{"compound": "Cu4TeSe5", "space_group": "I4/m, no. 87", "method": "HSE06", "volume [Å^3/atom]": 19}
{"compound": "MgTi4InN2", "space_group": "P-6m2", "method": "PET-MAD-S 1.6 (machine-learned potential)", "volume [Å^3/atom]": 14}
{"compound": "MgAg2SiSe4", "space_group": "I-42m, no. 121", "system": "ε_[001] = +1.5%, uniaxial", "method": "TM", "volume [Å^3/atom]": 25}
{"compound": "V4Co4SiGe3", "space_group": "P-43m, no. 215", "system": "under an applied pressure of 4 GPa", "method": "SevenNet-0 (machine-learned potential)", "volume [Å^3/atom]": 14}